compound & space group & case & functional & volume that one added As atom takes up [Å³] & change of the cell's net moment with one As atom added [μB] \\
\hline
MoRu$_{3}$ & P$\bar{6}$m2 & As interstitial & r2SCAN & 23.4 & 0.00 \\